compound	space group	functional	remark	ΔE<sub>mix</sub> vs. F-43m Mn<sub>2</sub>RuSi and F-43m Mn<sub>2</sub>RuGe [meV per atom]
Mn<sub>8</sub>Ru<sub>4</sub>SiGe<sub>3</sub>	#215	vdW-DF	doubtful: it includes the strain energy of another functional's geometry	1.588